Calculated properties

CHCC_ad on the CoAl(110) facet terminated by both Al and Co and already bearing O adatoms at an areal density of 6.6 nm⁻², 0.91 nm² surface supercell | r2SCAN+rVV10//rev-vdW-DF2 (remark: the same calculation in rev-vdW-DF2 missed its lab check on clean surfaces; the energy of spin polarization is rev-vdW-DF2's; the slab's lower magnetic state isn't used) | E_form using CH₄ gas and H₂ gas as references: 4.31 eV | shift in adsorption energy vs. the clean surface (positive if weaker): -0.39 eV
oxygen vacancy close to the interface between amorphous SiO₂ and (-201) β-Ga₂O₃, 1.2 Å into the β-Ga2O3 from interface 2, at a site bonded to 3 Ga + 1 Si, Fermi level at the VBM of β-Ga2O3, against O2 molecules | DFT-r2SCAN (remark: one site in one model; not converged with the cell's size; not checked against measurements) | formation energy (q = +2): 1.17 eV
SiH₃ adsorbed on Si-terminated Mo₃Si(110) precovered with 14.8 F per nm², 1.35 nm² surface supercell | r2SCAN+rVV10//rev-vdW-DF2 (remark: the same calculation in rev-vdW-DF2 missed its lab check on clean surfaces; the surface itself rearranges; the layer rearranges into a lower form than its reference; the layer has a lower arrangement that the search missed; may include a further rebuilding of the surface) | E_form using SiH₄ gas and H₂ gas as references: -0.28 eV | shift in adsorption energy vs. the clean surface (positive if weaker): 1.03 eV
N on O's site in amorphous Ga-Zn oxide (Ga:Zn = 2:1), at an O site originally bonded to Ga at 1.83 Å, Ga at 1.84 Å, Zn at 2.02 Å, Fermi level at the conduction band minimum, against ½N2 and ½O2 | DD-PBE0 (remark: a learned potential made the glass; not checked against measurements, and a related check on crystals missed; one site in one model) | defect formation energy, q = +1: 7.14 eV | defect formation energy, q = -1: 3.35 eV
TiF2 adsorbed on Al-terminated γ-TiAl(110) precovered with 17.5 Al per nm², 1.37 nm² surface supercell | rev-vdW-DF2 (remark: this method missed its lab check on clean surfaces) | formation energy referenced to solid Ti and gas-phase HF and H₂: -3.46 eV | shift in adsorption energy vs. the clean surface (positive if weaker): 0.49 eV
C2H5 adsorbed on Mo(110) precovered with 1.1 PhMe per nm², 1.75 nm² surface supercell | r2SCAN+rVV10//rev-vdW-DF2 (remark: the same calculation in rev-vdW-DF2 missed its lab check on clean surfaces) | E_form using CH₄ gas and H₂ gas as references: 0.50 eV
interstitial F in amorphous InGaZnO4, at a site where it rests at charge -1 as a fluoride ion, with F bonded to Ga at 1.94 Å, Zn at 2.00 Å, Fermi level at the conduction band minimum, against ½F2 | HSE06 (relaxed in HSE06) (remark: a learned potential made the glass; not checked against measurements; one site in one model; includes a lasting rearrangement of the glass) | defect formation energy, q = -1: -3.20 eV
SiIOH* on tetragonal MoSi₂(110) (Mo/Si termination) | optB88-vdW//rev-vdW-DF2 (remark: the same calculation in rev-vdW-DF2 missed its lab check; some starts fell apart, so it may be short-lived) | energy of formation from H₂O(g), SiH₄(g), HI(g) and H₂(g): -2.93 eV
interstitial hydrogen near the interfaces of a Hf₀.₅Zr₀.₅O₂/SiO₂ bilayer dielectric on Si(001), 2.3 Å into the amorphous Hf0.5Zr0.5O2 from interface 2, the first interface of SiO2 with Hf0.5Zr0.5O2, bonded to 1 O at charge +1, bonded to 2 Hf at charge -1, Fermi level at the VBM of Si, against H2 molecules | DFT-r2SCAN (remark: one site in one model; not checked against measurements) | formation energy (q = -1): 0.47 eV
V_OH defect (one H inside an O vacancy) in a-Al-Sn-Zn-O with Al:Sn:Zn = 1:2:4, mean over sites, Fermi level at the conduction band minimum, against ½O₂ and ½H₂ | HSE06 (relaxed in HSE06) (remark: a learned potential made the glass; not checked against measurements; some of its traps are shallow in r2SCAN, and may ionise in a larger cell; at some sites another trap is over 1 eV lower) | defect formation energy, q = -1: 3.74 eV
oxygen interstitial close to the amorphous HfO₂/amorphous InGa₃Zn₂O₈ interface, 1.1 Å into the amorphous InGa3Zn2O8 from interface 1, bonded to 1 Hf + 1 O at charge +2, bonded to 1 Ga + 1 Hf + 1 In at charge -2, Fermi level at the VBM of amorphous InGa3Zn2O8, against O2 molecules | DFT-r2SCAN (remark: one site in one model; includes a wider rearrangement of the stack; not converged with the cell's size; not checked against measurements) | formation energy (q = -1): 2.02 eV | formation energy (q = -2): 2.43 eV
near-interfacial V_Si center in a HfSiO₄-on-Si(001) stack, upper Si(001)/HfSiO₄ interface 1, 1.8 Å into the Si, site with 4 Si bonding partners, EF at the VBM of Si, against Si | DFT-r2SCAN (remark: one site in one model; a nearby site is lower; a lower state of another sort isn't counted; the defect moves or rebonds away from this site; not checked against measurements) | formation energy (q = +2): 2.67 eV
NiHCl on the Al-terminated (10-11) surface of Ni₂Al₃ | optB88-vdW//rev-vdW-DF2 (remark: the same calculation in rev-vdW-DF2 missed its lab check) | ΔE_form with Ni(s) and HCl(g) as reference states: -2.78 eV
adsorbed CCH₂CHCCCHCHC on Ir(100) | RPBE//rev-vdW-DF2 (remark: the same calculation in rev-vdW-DF2 missed its lab check) | E_form using CH₄ gas and H₂ gas as references: 9.50 eV
O on C's site near the interface of SiO2 on the polar faces of 4H-SiC, 0.5 Å into the 4H-SiC from interface 1, the Si face, (0001), of 4H-SiC against SiO2, at a site bonded to 4 Si, Fermi level at the VBM of 4H-SiC, against O2 molecules and graphite | DFT-HSE06 (remark: one site in one model; not checked against measurements) | formation energy (q = +2): -3.98 eV | formation energy (q = 0): -0.51 eV
O interstitial in 1:1:2 (In:Ga:Zn) amorphous In-Ga-Zn oxide, at a site where it rests at charge 0 as a peroxide ion, with O bonded to In at 2.17 Å, Zn at 2.25 Å, In at 2.31 Å, and O bonded to Zn at 1.95 Å, In at 2.12 Å, Fermi level at the conduction band minimum, against ½O2 | DFT-r2SCAN (remark: a learned potential made the glass; not checked against measurements, and a related check on crystals missed; a single hole may be bound too weakly; one site in one model) | defect formation energy, q = -1: -0.27 eV